Simulation summary

Task: estimate the GGA-PBEsol result for LaGaN<sub>2</sub> [P3<sub>1</sub>21, no. 152].
Answer: directionally averaged hole effective mass (harmonic mean) 1.261 m_0

Q: What does r2SCAN+rVV10 give for CuCoSnS<sub>4</sub> [Imma, no. 74]?
A: The directionally averaged hole effective mass (harmonic mean) is 2.032 m_0.

Q: What does r2SCAN+D3(BJ) give for TiSOCl<sub>6</sub> [P-1, no. 2] (at a pressure of 2 GPa)?
A: The directionally averaged hole effective mass (harmonic mean) is 2.267 m_0.

Task: estimate the r2SCAN+D3(BJ) result for C<sub>3</sub>BrN [P2<sub>1</sub>/m, no. 11] (at a pressure of 2 GPa).
Answer: directionally averaged hole effective mass (harmonic mean) 1.139 m_0

Task: estimate the GGA-PBEsol result for HfTi7N8O4 [Imm2] (remark: doubtful).
Answer: directionally averaged hole effective mass (harmonic mean) 0.639 m_0

Q: What does SCAN give for Rb<sub>2</sub>Na<sub>3</sub>Br<sub>5</sub> [C2/m, no. 12]?
A: The directionally averaged hole effective mass (harmonic mean) is 1.392 m_0.

Q: What does rev-vdW-DF2 give for Br<sub>3</sub>F [Cmc2<sub>1</sub>, no. 36] (at a pressure of 6 GPa)?
A: The directionally averaged hole effective mass (harmonic mean) is 1.324 m_0.

Task: estimate the r²SCAN result for BiAlCl6 [R-3] (remark: doubtful).
Answer: directionally averaged hole effective mass (harmonic mean) 1.414 m_0

Task: estimate the BLYP+D3 result for Mg<sub>4</sub>CdHgTe<sub>6</sub> [P1, no. 1].
Answer: directionally averaged hole effective mass (harmonic mean) 0.330 m_0

Task: estimate the GGA-PBEsol result for Pb<sub>2</sub>ZrTiO<sub>6</sub> [Pmm2, no. 25] (-0.75% (001) biaxial strain) (remark: doubtful).
Answer: directionally averaged hole effective mass (harmonic mean) 0.506 m_0

Q: What does PBEsol+D3 give for cyclodecasulfur (S) [C2/c, no. 15]?
A: The directionally averaged hole effective mass (harmonic mean) is 1.952 m_0.

Task: estimate the LDA result for MgZn<sub>4</sub>S<sub>3</sub>Se<sub>2</sub> [R3m, no. 160].
Answer: directionally averaged hole effective mass (harmonic mean) 0.362 m_0

Task: estimate the mBJ result for SnGe2SiO8 [Cmmm] (-0.8% uniaxial strain along [010]).
Answer: directionally averaged hole effective mass (harmonic mean) 1.742 m_0

Task: estimate the revTPSS result for YAlCO [P6<sub>3</sub>mc, no. 186].
Answer: directionally averaged hole effective mass (harmonic mean) 0.609 m_0 and median energy of optical transitions 5.143 eV

Task: estimate the r²SCAN result for SrMoS<sub>4</sub> [I4<sub>1</sub>/amd, no. 141] ((001)-plane biaxial strain: +4.5%, cell clamped out of plane).
Answer: directionally averaged hole effective mass (harmonic mean) 2.196 m_0, E<sub>strain</sub> 16.45 meV atom⁻¹ and mean biaxial stress (tension positive) 1.793 GPa

Task: estimate the rev-vdW-DF2 result for C16H4F10N4 [P-1] (remark: doubtful).
Answer: directionally averaged hole effective mass (harmonic mean) 2.943 m_0

Q: What does BLYP give for elpasolite Cs<sub>2</sub>NaYBr<sub>6</sub> [Fm-3m, no. 225] (remark: doubtful)?
A: The directionally averaged hole effective mass (harmonic mean) is 1.534 m_0.

Q: What does r2SCAN+rVV10 give for PdSiS<sub>2</sub>Te [C2/m, no. 12] (remark: doubtful)?
A: The directionally averaged hole effective mass (harmonic mean) is 6.445 m_0.

Q: What does mBJ give for AlTiTaO6 [P42nm]?
A: The directionally averaged hole effective mass (harmonic mean) is 2.071 m_0.

Task: estimate the LDA result for RbKTiCl<sub>6</sub> [I-4, no. 82] (remark: doubtful).
Answer: directionally averaged hole effective mass (harmonic mean) 1.476 m_0

Q: What does BEEF-vdW give for Li2MgGeTe4 [I-4]?
A: The directionally averaged hole effective mass (harmonic mean) is 0.415 m_0.

Task: estimate the LDA+U result for POBr<sub>3</sub> [Aem2, no. 39] (remark: doubtful).
Answer: directionally averaged hole effective mass (harmonic mean) 2.060 m_0

Task: estimate the r²SCAN result for Gd<sub>2</sub>CN<sub>2</sub>O<sub>2</sub> [P-3m1, no. 164] (+1.5% (0001) biaxial strain).
Answer: directionally averaged hole effective mass (harmonic mean) 3.117 m_0, largest atomic spin magnetic moment 6.921 μ_B, E<sub>strain</sub> 4.030 meV atom⁻¹ and mean biaxial stress (tension positive) 2.892 GPa

Task: estimate the r²SCAN result for La<sub>4</sub>SnPbO<sub>10</sub> [P2/m, no. 10].
Answer: directionally averaged hole effective mass (harmonic mean) 1.871 m_0

Task: estimate the r²SCAN result for Rb2CaCl2I2 [I4/mmm].
Answer: directionally averaged hole effective mass (harmonic mean) 1.364 m_0, modulus of rigidity (Hill average) 8.79 GPa, E<sub>VRH</sub> 22.48 GPa, elastic stiffness coefficient c<sub>11</sub> 42.45 GPa and elastic stiffness coefficient c<sub>12</sub> 10.29 GPa

Q: What does GGA-PBEsol give for Al<sub>7</sub>PAs<sub>6</sub> [R3m, no. 160]?
A: The directionally averaged hole effective mass (harmonic mean) is 0.259 m_0.

Task: estimate the r²SCAN result for YSc<sub>6</sub>InN<sub>8</sub> [C2/m, no. 12] (+1% (001) biaxial strain).
Answer: directionally averaged hole effective mass (harmonic mean) 0.412 m_0, E<sub>strain</sub> 2.880 meV atom⁻¹ and mean biaxial stress (tension positive) 4.051 GPa

Task: estimate the SG4 result for Li<sub>2</sub>CdSiS<sub>2</sub>Te<sub>2</sub> [C2, no. 5].
Answer: directionally averaged hole effective mass (harmonic mean) 1.134 m_0

Task: estimate the r²SCAN result for Cs<sub>2</sub>NiCl<sub>5</sub> [P4/mmm, no. 123].
Answer: directionally averaged hole effective mass (harmonic mean) 0.970 m_0, modulus of rigidity (Hill average) 9.00 GPa, E<sub>VRH</sub> 22.14 GPa, largest atomic spin magnetic moment 0.808 μ_B, Poisson's ratio (Voigt–Reuss–Hill average) 0.231 and longitudinal sound speed in the polycrystalline material 2.832 km/s

Q: What does LDA give for Mo<sub>4</sub>Te<sub>7</sub>Se [Cm, no. 8] (-2.4% (100) biaxial strain)?
A: The directionally averaged hole effective mass (harmonic mean) is 0.865 m_0.

Q: What does GAM give for C<sub>6</sub>Cl<sub>2</sub>N<sub>2</sub>S<sub>4</sub> [P2<sub>1</sub>/c, no. 14] (at a pressure of 4 GPa) (remark: doubtful)?
A: The directionally averaged hole effective mass (harmonic mean) is 1.669 m_0.

Q: What does r²SCAN give for HfTi<sub>7</sub>O<sub>16</sub> [P1, no. 1] (uniaxial [001] strain of -1%)?
A: The directionally averaged hole effective mass (harmonic mean) is 1.609 m_0, the E<sub>strain</sub> is 0.658 meV atom⁻¹ and the tension-positive uniaxial stress is -1.713 GPa.